At the r2SCAN on r2SCAN+rVV10 geometries level, a surface Ru atom (bonded to 9 Ru, and to Cl and Ti of the adsorbate; 0.1 Å above the adsorbate-free surface's top heavy atom; one of 2 alike) beside the adsorbed product of the step TiCl3* → TiCl2* + Cl* (earlier: TiCl4 dissociates at its bond to Cl) on bare Ru(0001) (coverage 0.99 per nm²) (remark: the product may have lower forms) shows a Bader charge of Ru (ground state) of 0.07 e and a Bader charge of Ru (with the core hole, counting its charge) of -0.21 e.